Computed values

When tetragonal ordered SrIr2Sn0.5Ge1.5 [#115] is calculated with DFT-r2SCAN, the bulk elastic modulus is 132 GPa.
When Pd4PtAg [Fddd] is calculated with DFT-r2SCAN, the bulk elastic modulus is 181 GPa.
When tetragonal Ca2Ag5Ga2 [#123] is calculated with DFT-r2SCAN, the bulk elastic modulus is 64 GPa.
When ThIn3 [Pm-3m] is calculated with DFT-r2SCAN, the bulk elastic modulus is 72 GPa.
We ran DFT-r2SCAN on hexagonal YbCuAl [#189] and found that its bulk elastic modulus is 74 GPa.
When CoIn2SnO6 [R3] is calculated with r2SCAN+U, the bulk elastic modulus is 172 GPa.
When triclinic C16H20MnN6O8 [#2] is calculated with r2SCAN+rVV10, the bulk elastic modulus is 25 GPa.
We ran r2SCAN+rVV10 on SiTe2 [I-42d] and found that its bulk elastic modulus is 20 GPa.
We ran DFT-r2SCAN on rhombohedral Fe4NiGe2 [#166] and found that its bulk elastic modulus is 153 GPa.
When TbFe2Ge2 [I4/mmm] is calculated with DFT-r2SCAN, the bulk elastic modulus is 114 GPa.
When LaPd6Te2 [I4mm] is calculated with DFT-r2SCAN, the bulk elastic modulus is 92 GPa.
When CoNi6Cu [P4/mmm] is calculated with DFT-r2SCAN, the bulk elastic modulus is 212 GPa.